First-principles data

At the DFT (PBEsol) level, the (001) facet of fcc Co (15.6 Å thick film) shows an E_vac − E_F of 4.8 eV. When Co (fcc, Fm-3m) is measured, the work function is 5 eV.

At the r2SCAN+rVV10 level, neutral v_S (next to 3 Sc) in ScVS2Se2 in P3m1 (24-atom host supercell) shows a density of electronic states g(E) within roughly 0.4 eV on either side of the Fermi level of 0.294 states/eV per atom, a spin polarization near the Fermi level of 10.47 %, a net spin magnetic moment per cell of 3.716 μ_B and a maximum atom-resolved spin moment of 0.973 μ_B.

According to PBE0@PBE, a neutral S vacancy (next to 1 Al) in RbAlHf2S5O in Cm (30-atom cell) has a calculated largest energy gap near the Fermi level of 2.303 eV and a calculated E_LUMO − E_HOMO of 2.303 eV.

At the DFT-LDA level, intermetallic PdCu7 in Pmmm shows a lattice parameter a of 2.594 Å, a b lattice parameter of 5.109 Å and a lattice parameter c of 6.895 Å.

According to DFT (r2SCAN), the (001) facet of hafnium tantalum silicide (HfTa2Si6) in C222 (6.6 Å thick film) has a mean nearest-neighbour distance of 2.567 Å, a geometric slab thickness excluding atomic radii of 4.545 Å and a minimum interatomic distance of 2.536 Å.

According to DFT (PBE), iridium nickel silicide (IrNiSi2) in Pmc2_1 (remark: without LO-TO splitting) has a highest-frequency Γ mode without LO–TO splitting of 420 cm^-1.

According to DFT (PBEsol), the (001) facet of ordered W0.5Mo0.5 in Pmmm (6.7 Å thick film) has a mean nearest-neighbour distance of 2.661 Å, a geometric slab thickness excluding atomic radii of 4.341 Å and a minimum interatomic distance of 2.642 Å.

According to RPBE, Zr_Al (site 1 of 3) in ordered In0.5Al1.5O3 in R3 (1 of 12 replaced) (remark: doubtful: it includes the strain energy of another functional's geometry) has a ΔE_sub of 0.9 eV.

According to DFT (r2SCAN), neutral Cu_i in alpha-quartz GeO2 in P3_121 (27-atom host supercell) has a calculated largest energy gap near the Fermi level of 1.149 eV and a calculated E_LUMO − E_HOMO of 0.000 eV. Experimentally, undoped GeO2 (hexagonal, quartz type, P3121) has a band gap of 6.6 eV.

At the DFT-LDA level, neutral S_i in TaWSSe3 in P3m1 (24-atom host supercell) (remark: doubtful: the average over energy may be far from the value at the Fermi level itself, and can even change the other way) shows a density of electronic states g(E) within roughly 0.4 eV on either side of the Fermi level of 0.307 states/eV per atom.

At the DFT (r2SCAN) level, a (100)-oriented film of manganese cobalt fluoride (MnCoF4) (thickness ≈ 10 Å, indexed as {110} in the underlying tetragonal cell, H substituted for the outermost F) shows a calculated bandgap energy of 0.0 eV.

According to DFT (PBEsol), cubic ScN has a lattice parameter a of 4.465 Å, a crystal density of 4.399 g/cm³, a mean nearest-neighbour distance of 2.233 Å and an average distance d_avg from Sc to the 6 nearest atoms of 2.233 Å. Experiment gives it a = 4.505 Å (NaCl type) and a density of 4.21 g/cm³ (cubic, theoretical (fully dense) density).

According to PET-MAD-S 1.6 (machine-learned potential), Hf4ZrCN4 in Imm2 has an arithmetic mean of the Voigt and Reuss shear moduli of 144.0 GPa, a VRH Young's modulus of 353.9 GPa, a highest Γ-point phonon frequency of the simulation cell of 583.1 cm^-1, an energy of mixing ΔE_mix (reference states: Hf4ZrN5 and Hf4ZrC5, both in space group Immm) of -34.41 meV atom⁻¹, a polycrystalline Poisson's ratio ν (Hill average) of 0.229 and an isotropic aggregate V_P of 5.805 km s⁻¹.

At the rev-vdW-DF2 level, the (110) facet of gallium tin telluride (GaSnTe2) in P4/mmm (12.2 Å thick film) shows a density of electronic states g(E) within roughly 0.2 eV on either side of the Fermi level of 0.475 states/eV per atom.

According to optB86b-vdW, Ga_Ge (site 1 of 2) in R8 Ge (1 of 32 replaced) has a density of electronic states g(E) within roughly 0.4 eV on either side of the Fermi level of 0.156 states/eV per atom.

At the DFT (PBEsol) level, the (110) surface of AlCu in P4/mmm (3.9 Å film) shows a surface energy of 1.3 J/m2.